First-principles data

According to DFT (PBEsol), Al5V4 (001) (space group I4/mmm, tetragonal) (d_slab = 7.1 Å) has a surface energy of 1.9 J/m2. According to r2SCAN meta-GGA, AuPdV (110) (space group I4mm, tetragonal) (d_slab = 9.7 Å) has a surface energy of 1.7 J/m2. At the rMS-RPBEl level, PbRhZrLi (110) (space group F-43m, cubic) (d_slab = 11.5 Å) (remark: doubtful: it includes the strain energy of another functional's geometry) shows a surface energy of 1.4 J/m2. At the r2SCAN meta-GGA level, CrB-type SrGe (001) (d_slab = 10.3 Å) shows a surface energy of 0.6 J/m2. At the r2SCAN meta-GGA level, RhLaMgSi2 (100) (space group I-4m2, tetragonal) (d_slab = 10.3 Å) shows a surface energy of 1.5 J/m2. According to optB88-vdW, the (11-20) surface of Ni2CuAl4 (space group R-3m) (8.1 Å film) (remark: doubtful: it includes the strain energy of another functional's geometry) has a surface energy of 1.6 J/m2. At the DFT (PBEsol) level, BiInAu (10-10) (space group P63mc, hexagonal) (d_slab = 7.8 Å) shows a surface energy of 0.5 J/m2. According to optB86b-vdW, Al2CuSe4 (101) (space group I-42m, tetragonal) (d_slab = 4.8 Å) (remark: doubtful: it includes the strain energy of another functional's geometry) has a surface energy of 0.6 J/m2. At the DFT-LDA level, ZrS (100) (space group P4/nmm, tetragonal) (d_slab = 8.9 Å) (remark: doubtful: it includes the strain energy of another functional's geometry) shows a surface energy of 1.7 J/m2. According to r2SCAN meta-GGA, LaGe (100) (space group Cmcm, orthorhombic) (d_slab = 6.8 Å) has a surface energy of 1.3 J/m2. At the HISS level, Nb3Ti4 (110) (space group I4/mmm, tetragonal) (d_slab = 9.2 Å) (remark: doubtful: it includes the strain energy of another functional's geometry) shows a surface energy of 2.1 J/m2. According to r2SCAN meta-GGA, Zn5Sc4Ca (101) (space group P4/mmm, tetragonal) (d_slab = 9.9 Å) has a surface energy of 1.5 J/m2. According to HSE06 hybrid DFT, the (101) surface of TaPd5Al4 (space group P4/mmm) (8.7 Å film) (remark: doubtful: it includes the strain energy of another functional's geometry) has a surface energy of 1.9 J/m2. At the HSE06 hybrid DFT level, the (10-10) surface of Rh2Pd7 (space group P-31m) (12.3 Å film) (remark: doubtful: it includes the strain energy of another functional's geometry) shows a surface energy of 1.7 J/m2. At the HSE06 hybrid DFT level, In2STe2 (100) (space group Imm2, orthorhombic) (d_slab = 6.5 Å) shows a surface energy of 0.3 J/m2. At the HSE06 hybrid DFT level, VWO4 (110) (space group I41md, tetragonal) (d_slab = 9.4 Å) (remark: doubtful: it includes the strain energy of another functional's geometry) shows a surface energy of 0.8 J/m2.